DFT results

Q: What does rVV10 give for the Bi_Si defect in trigonal InSiTe3 (P-31m) (x_Bi = 8.33%) (remark: doubtful)?
A: The net spin moment of the cell is 0.447 μB and the largest spin moment on one atom is 0.065 μB.

Q: What does r2SCAN give for the Fe_Sn defect in trigonal IrSn (P-3m1) (1 out of 18) (remark: doubtful)?
A: The net spin moment of the cell is 4.32 μB.

Task: estimate the r2SCAN result for the In_Pb defect in trigonal CsNaPbF6 (P312) (x_In = 16.7%).
Answer: net spin moment of the cell 1 μB and largest spin moment on one atom 0.155 μB

Task: estimate the LDA result for the P_C defect in monoclinic TlBC4N4 (C2/c) (1 out of 16).
Answer: net spin moment of the cell 1 μB and largest spin moment on one atom 0.530 μB

Q: What does rVV10 give for Cd substituting for In (site 2 of 6) in In6Se5S (P3m1) (1 in 18) (remark: doubtful)?
A: The net spin moment of the cell is 0.248 μB and the largest spin moment on one atom is 0.022 μB.

Q: What does LDA give for Bi substituting for Se (site 1 of 2) in Pb8S5Se3 (P-1) (1 in 6) (remark: doubtful)?
A: The net spin moment of the cell is 0.165 μB and the largest spin moment on one atom is 0.029 μB.

Q: What does HSE06 give for the neutral V_In defect (site 2 of 4) in monoclinic In6N2P3As (Cm) (36 atoms/cell) (remark: doubtful)?
A: The net spin moment of the cell is 0.500 μB and the largest spin moment on one atom is 0.043 μB.

Q: What does PBEsol give for Ti substituting for V in GaVO4 (Cmcm) (1 in 6)?
A: The net spin moment of the cell is 0.958 μB and the largest spin moment on one atom is 0.181 μB.

Task: estimate the BEEF-vdW result for the neutral V_Zn defect (site 2 of 3) in monoclinic Mg2Zn3S2Te3 (Cm) (30 atoms/cell) (remark: doubtful: the moment doesn't fit the electron count, so bands are partly filled on this k-mesh).
Answer: net spin moment of the cell 0.714 μB and largest spin moment on one atom 0.085 μB

Task: estimate the r²SCAN+D3(BJ)-ATM result for the As_Si defect in trigonal Sr3VSi2O8 (P-3m1) (1 out of 6).
Answer: net spin moment of the cell 8 μB and largest spin moment on one atom 2.132 μB

Q: What does PBEsol give for a neutral Al vacancy in In3Al2N5 (Imm2) (30-atom cell)?
A: The net spin moment of the cell is 3 μB and the largest spin moment on one atom is 0.583 μB.

Task: estimate the r²SCAN+D3(BJ)-ATM result for the neutral v_Mg defect (site 1 of 3) in tetragonal CaMg6VO8 (P4/mmm) (32 atoms/cell).
Answer: net spin moment of the cell 4 μB and largest spin moment on one atom 1.668 μB